When PbSiGe2 in No. 115 is calculated with DFT-PBEsol, the N(E) within ~0.4 eV of E_F is 0.119 states/eV per atom. When chalcopyrite MgSnAs2(110) surface in No. 122 (4.3 Å thick layer) is calculated with DFT (r2SCAN), the mean nearest-neighbour (NN) spacing is 2.527 Å, the film thickness t from the outermost nuclear positions is 2.980 Å and the minimum distance between any two atoms is 2.502 Å. We ran DFT-PBE on CoNiSi4(11-20) surface in No. 166 (3.8 Å thick layer) and found that its specific surface energy is 1.45 J m-2. When a neutral missing Nb atom in TaNbCN in No. 186 (biaxial ε_∥ = -0.8% on (0001), 32 atoms/cell) is calculated with DFT-PBE (remark: doubtful: the average over energy may be far from the value at the Fermi level itself, and can even change the other way), the N(E) within ~0.4 eV of E_F is 0.271 states/eV per atom. When the (11-20) surface of CuPt-ordered InGaSb2 in R3m (8.9 Å film) is calculated with vdW-DF-cx, the computed minimum direct band gap is 0.958 eV. As measured, bulk Ga0.5In0.5Sb (alloy, F-43m) has a band gap of 0.43 eV. We ran PET-MAD-S 1.6 (machine-learned potential) on ordered Mg0.25Zn0.75O(11-20) surface in No. 156 (6.5 Å thick layer) and found that its specific surface energy is 1.25 J m-2. When 3C-gallium monophosphide(110) surface (7.7 Å thick layer) is calculated with PBE0@PBE, the electron affinity (EA) is 3.62 eV. In experiments on it, the electron affinity is 3.45 eV (single crystal, (110) face, cleaved surface, approximate preliminary value, photoemission). When BiSb3Se2Te4 in Cm is calculated with PBE+D3(BJ), the Se–neighbour distance averaged over the 6 closest atoms is 3.017 Å.